{"compound": "Ni₂HfSi₂", "space_group": "I4/mmm", "system": "K_Hf defect, sublattice concentration 1/5", "method": "GGA-PBEsol", "DOS within ~0.4 eV of E_F [states/eV per atom]": 0.592}
{"compound": "GaFeV(110) surface", "space_group": "I4mm", "system": "thickness t = 6.0 Å", "method": "r2SCAN+rVV10", "electron work function [eV]": 4.80}
{"compound": "TaAu₃Se₄", "space_group": "P4̄3m", "system": "Zr_Ta defect, sublattice concentration 1/4", "method": "HSE06", "calculated maximum bandgap in the neighbourhood of the Fermi energy [eV]": 1.214, "calculated E_LUMO − E_HOMO [eV]": 0.000}
{"compound": "Os₃RuTe₄Se₄", "space_group": "C2/m", "method": "PET-MAD-S 1.6 (machine-learned potential)", "heat of formation [eV per atom]": -0.20}
{"compound": "In₂Ru", "space_group": "P4/mmm", "system": "V_In⁰ defect, 24-atom supercell", "method": "GGA-PBEsol", "DOS within ~0.4 eV of E_F [states/eV per atom]": 0.540}
{"compound": "Nb₂TaGe₂", "space_group": "P4/mbm", "method": "MS0", "DOS within ~0.2 eV of E_F [states/eV per atom]": 0.551}
{"compound": "SrCa3O4", "space_group": "Pm-3m", "system": "Lu substituting for Sr, 1 in 4", "method": "SCAN", "remark": "doubtful: the moment doesn't fit the electron count, so bands are partly filled on this k-mesh", "net spin magnetization integrated over the cell [μ_B]": 0.777, "maximum local spin moment [μ_B]": 0.035}
{"compound": "Bi₂Zn₂Ba", "space_group": "I4/mmm", "method": "optPBE-vdW", "DOS within ~0.4 eV of E_F [states/eV per atom]": 0.257}
{"compound": "PtLaI", "space_group": "P3̄m1", "system": "two-dimensional (2D) nanosheet, 2L", "method": "rVV10", "CBM depth below vacuum [eV]": 4.15}
{"compound": "ThBaSb₂(112̄0) surface", "space_group": "R3̄m", "system": "thickness t = 9.2 Å", "method": "GGA-PBEsol", "average nearest-neighbor distance ⟨d_NN⟩ [angstrom]": 3.135, "slab thickness between the outermost nuclei [angstrom]": 6.998, "shortest interatomic distance d_min [angstrom]": 3.019}
{"compound": "CeSbTe(100) surface", "space_group": "P4/nmm", "system": "thickness t = 8.6 Å", "method": "GGA-PBEsol", "electron work function [eV]": 4.02}
{"compound": "Al₄Cu₂Ag(0001) surface", "space_group": "R3̄m", "system": "thickness t = 15.3 Å", "method": "LDA", "remark": "doubtful: it includes the strain energy of another functional's geometry", "specific surface energy [J/m²]": 0.88}
{"compound": "ScTi2N2", "space_group": "Immm", "method": "GGA-PBEsol", "lowest zone-centre optic mode frequency (negative when imaginary) [cm-1]": 238.2}
{"compound": "Al₂Lu₆N", "space_group": "Fm3̄m", "method": "r²SCAN", "isotropic Poisson ratio (VRH)": 0.222, "speed of sound (longitudinal, polycrystalline) [km/s]": 3.898, "v_t (polycrystal) [km/s]": 2.329, "Debye temperature Θ_D from the average sound velocity [K]": 273.3}
{"compound": "CuZrGeAs(100) surface", "space_group": "P4/nmm", "system": "thickness t = 5.5 Å", "method": "GGA-PBEsol", "DOS within ~0.2 eV of E_F [states/eV per atom]": 0.666}
{"compound": "Mg6CdZnS8", "space_group": "P4/mmm", "method": "HSE06", "calculated maximum bandgap in the neighbourhood of the Fermi energy [eV]": 1.266, "calculated E_LUMO − E_HOMO [eV]": 1.266}